{"formula": "an O vacancy with added NH near the interface of amorphous SiO2 on amorphous InGaZnO4", "case": "5.6 Å into the amorphous SiO2 from interface 1", "xc": "r2SCAN", "remark": "one site in one model; one charge is only metastable; the same calculation in HSE06 missed its lab check", "ε(+2/+1) − E_VBM, a-InGaZnO4 [eV]": -0.23}